First-principles data

According to rev-vdW-DF2, the reaction CHCHCHCHCHCH* + O* → CHCHCHCHCHC* + OH* on Rh(111) (remark: this method missed its lab check) has an activation barrier from the separately adsorbed reactants of 1.41 eV.
At the rev-vdW-DF2 level, cyclo[CCCH2CH2CCCH2CH2]* + O* → cyclo[CCCH2CH2CCCH2CH]* + OH* on Ir(211) shows a C-H distance in the transition state (breaking bond) of 1.59 Å, a H-O distance in the transition state (forming bond) of 1.12 Å, a magnitude of the transition state's imaginary frequency (rigid slab) of 1009 cm-1, a net Bader charge on the adsorbate in the transition state of -1.17 e and a zero-point correction to the forward barrier of -0.20 eV.
At the r2SCAN + defect scattering theory level, Ti on Al's site in Al3Nb (I4/mmm) (the 2b Al site, D022 structure) (remark: not checked against measurements; only the initial slope, as a whole at.% may add far less) shows a residual resistivity in the dilute limit (averaged over directions) of 62.6 μΩ cm per at.%, a residual resistivity in the dilute limit (along a) of 78.1 μΩ cm per at.% and a residual resistivity in the dilute limit (along c) of 31.6 μΩ cm per at.%.
According to HSE06 on r2SCAN geometries, an O atom (bonded to 4 In; 3.53 Å from the defect) at an O vacancy (charge 0; the missing O was bonded to 4 In; nearest metals In at 1.6 Å, In at 2.1 Å, In at 2.1 Å and In at 2.7 Å) in amorphous In2O3 (a-In2O3) (remark: such values missed their lab check; a learned potential made the glass; it may ionize in a larger cell) has a quadrupole coupling C_Q of ¹⁷O of -2.24 MHz.
According to ωB97M-V/SMD//B3LYP-D4 with no outer waters, [VF3(H2O)3]⁻ dissolved in water (octahedral, quartet) has an intrinsic atomic orbital charge on V of 1.15 e, a mean intrinsic atomic orbital charge per F ligand of -0.80 e, a mean intrinsic atomic orbital charge per water ligand of 0.09 e, an intrinsic atomic orbital charge on the most positive H of 0.425 e and a spin population on V of 2.90.
According to RPBE on rescaled r2SCAN geometries, a freestanding 1.01-nm-diameter nanowire oriented along the [100] direction of molybdenum (Im-3m) (16 atoms per repeat, 300 K, current along the wire) (remark: not checked against measurements) has a ballistic conductance of 14.5 G₀, a ballistic conductance per cross-sectional area of 1.39 ×10¹⁵ S/m², a ratio to the bulk's ballistic conductance per area of 1.12 and a ratio to the bulk's conductivity (at the same constant relaxation time) of 0.707.
According to r2SCAN on r2SCAN+rVV10 geometries, an N atom (bonded to 2 C, and to Hf of the surface) of intact adsorbed pyridine on amorphous HfO2 with 6.7 F per nm² (coverage 0.84 per nm²) (remark: one small patch, and a learned potential made the glass; the surface is metastable, as it has a lower form) has a Bader charge of N (ground state) of -1.36 e, a Bader charge of N (with the core hole, counting its charge) of -1.21 e and an adsorbate's gain of Bader electrons with the core hole (which overstates the charge transfer) of 0.15.
At the GGA-PBEsol level, wurtzite-type Zn0.67Mg0.33O containing Y at 4.17% of cation sites and charge-balancing cation vacancies at 2.08% of cation sites (stress-free, one quasi-random Zn29Mg16Y2O48 cell, single domain) (remark: not checked against measurements) shows a piezoelectric constant e33 of 1.61 C/m², a piezoelectric constant e31 of -0.54 C/m², a piezoelectric constant e15 of -0.39 C/m² and a piezoelectric constant e31,f of a clamped film of -1.51 C/m².
According to transition-state theory on rev-vdW-DF2//r2SCAN+rVV10 (no better than guessing on published processes), the initial uptake of WF6 after the inhibitor acetylacetone (enol) (100 Pa; a full layer wherever it stays) on bare TiN(100) versus amorphous SiO2 with 4.1 OH per nm² (precursor at 10 Pa) (remark: this method missed its lab check on sticking probabilities; first steps on ideal surfaces, not a film's selectivity; one patch of a glass that a learned potential made; the slab has a lower form; this approach missed its lab check on selectivity; uptake on TiN(100) may be too high) has a log10 of the uptake rate on TiN(100) over that on SiO2 (250 °C) of -12.3 and a log10 of the uptake rate on TiN(100) over that on SiO2 (400 °C) of -9.6.
According to ωB97X-D3(BJ), TS(MoO2I2 + Si2H6 → MoO(SiH3O)(SiH3)I2, gas-phase addition) (singlet path) has a magnitude of the imaginary frequency of 270 cm-1, a Mo-Si distance (additional bond between the two reactants) of 2.82 Å, a Mo-Si Mayer bond order (additional bond between the two reactants) of 0.33 and a total Hirshfeld charge on the first reactant's atoms of -0.12 e.
At the r2SCAN+rVV10 level, (2,4-dimethylpentadienyl)(ethylcyclopentadienyl)ruthenium adsorbed on a full inhibitor layer of acetylacetone (enol) (bound by Hacac → C5H7O2* + ½ H2; 2.5 per nm²) on bare (0001) face of ruthenium (1.57 nm² cell) (remark: not checked against measurements) shows a molecular adsorption energy (negative if bound) of -0.98 eV.
At the ωB97X-D3(BJ) level, the gas-phase ligand-exchange reaction SiCl(CH3)3 + AlH3 → SiHCl(CH3)2 + AlH2(CH3) shows a Si-C distance (reacting bond in the first reactant) of 1.86 Å, a Si-C Mayer bond order (reacting bond in the first reactant) of 1.15, a Hirshfeld charge on the Si in the first reactant of 0.39 e, a Al-H distance (reacting bond in the second reactant) of 1.59 Å, a Al-H Mayer bond order (reacting bond in the second reactant) of 0.95 and a Hirshfeld charge on the Al in the second reactant of 0.49 e.
According to r2SCAN+rVV10 on r2SCAN geometries, an added Al atom in a-Si:H (H content 10 at.%) (charge +1, mean over cells) (remark: not checked against measurements; a learned potential made the glass; a saddle is unconfirmed) has a barrier to migrate 10 Å from its lowest site of 2.26 eV.
At the optB88-vdW//rev-vdW-DF2 level, a layer of H(ads) on Si-terminated C49-TiSi2(021) (axis convention a < c < b) (1.36 nm² cell) (remark: not checked against measurements; lies above a mixture of thinner and denser layers in rev-vdW-DF2) shows a mean formation energy per adsorbate (7.4 per nm², against H2(g)) of -0.22 eV.
According to LAK on r2SCAN geometries, an O atom (bonded to 4 In; 2.92 Å from the defect) at an O vacancy holding two H (charge 0; as two H on metals; the missing O was bonded to 1 In and 2 Ga; nearest metals Ga at 1.8 Å, In at 2.2 Å, Ga at 2.5 Å, Ga at 2.9 Å and Ga at 3.5 Å) in amorphous In-Ga oxide (In:Ga = 3:1) (remark: such values missed their lab check; a learned potential made the glass; the sign means little, as η is near 1) has a quadrupole coupling C_Q of ¹⁷O of 2.49 MHz.
According to rev-vdW-DF2, CH2CCH* → CH2C* + CH* on Co(0001) has a C-C distance in the transition state (breaking bond) of 1.85 Å, a magnitude of the transition state's imaginary frequency (rigid slab) of 460 cm-1, a net Bader charge on the adsorbate in the transition state of -0.85 e and a zero-point correction to the forward barrier of -0.05 eV.
At the r²SCAN level, a freestanding 5.06 nm (110) film of copper (Fm-3m) (40 atomic layers, 300 K, current along [1-10]) (remark: not checked against measurements) shows a ballistic conductance per width (Fermi level shifted by -0.2 eV) of 73.7 G₀/nm, a ballistic conductance per width (Fermi level shifted by -0.1 eV) of 75.0 G₀/nm, a ballistic conductance per width (Fermi level shifted by +0.1 eV) of 75.8 G₀/nm and a ballistic conductance per width (Fermi level shifted by +0.2 eV) of 75.8 G₀/nm.
According to CCSD(T)//ωB97X-D3(BJ), the gas-phase ion-pair formation e⁻ + BH(NMe2) → BH⁻ + NMe2⁺ + e⁻ (remark: not checked against measurements; a ground state's spin is unsure; the ion is taken intact, though it has a lower isomer) has a thermochemical threshold energy at 0 K of 13.39 eV.
According to ωB97M-V//ωB97X-D3(BJ), the gas-phase ion-pair formation e⁻ + Ir(C5Me5)(CO)2 → Ir(C5Me5)(CO)⁻ + CO⁺ + e⁻ (remark: not checked against measurements) has a thermochemical threshold energy at 0 K of 15.69 eV.
According to LAK on r2SCAN geometries, an O atom (bonded to 2 In and 2 Zn; 2.70 Å from the defect) at interstitial H (charge -1; as H on metal; nearest metals Zn at 1.8 Å, In at 1.9 Å, Zn at 2.4 Å, In at 3.3 Å and Zn at 3.4 Å) in amorphous InGaZnO_x (In/Ga/Zn molar ratio 2/1/2) (remark: such values missed their lab check; a learned potential made the glass; usually not the lowest form at this charge) has a quadrupole coupling C_Q of ¹⁷O of -2.64 MHz.
At the ωB97M-V//ωB97X-D3(BJ) level, electron-impact ion-pair formation from gas-phase Sc(NH2)2 yielding Sc(NH2)⁺ and NH2⁻ (remark: not checked against measurements; unsure, as CCSD(T) disagrees) shows a thermochemical threshold energy at 0 K of 9.18 eV.
According to r2SCAN+rVV10, acetylacetone (enol) adsorbed on fluorinated anatase TiO2(101), with 5.2 terminal F and 5.2 bridging F per nm² (coverage 0.86 per nm², intact) (remark: a bond of the surface opens) has a shortest bond from adsorbate O to surface Ti of 2.05 Å, a shortest hydrogen bond (O-H···F, from the adsorbate's H to the acceptor) of 1.56 Å, a largest change in O-H bond length on adsorption of -0.039 Å, a largest change in C-O bond length on adsorption of 0.021 Å and a largest change in C-C bond length on adsorption of -0.014 Å.
According to HSE06, C_O in cubic scandium oxide (Ia-3) (remark: a charge may not be stable) has a zero phonon line (electron capture at charge +3) of 2.92 eV, a relaxation energy (electron capture at charge +3) of 1.99 eV, an emission peak if radiative (electron capture at charge +3) of 0.93 eV and an emission width at 300 K (electron capture at charge +3) of 0.81 eV.
According to RPBE on rescaled r2SCAN geometries, a free-standing 0.57 nm diameter [110] nanowire of RuAl (Pm-3m) (8 atoms per repeat, as Al4Ru4) (remark: this method missed its lab check on elements' work functions) has a work function of 4.11 eV.